Within BLYP, In4SOTe4 in Imm2 (remark: doubtful: it includes the strain energy of another functional's geometry) is found to have an excess enthalpy over a mechanical mixture of I41md In2STe2 and I41md In2OTe2 of 1.082 meV atom⁻¹.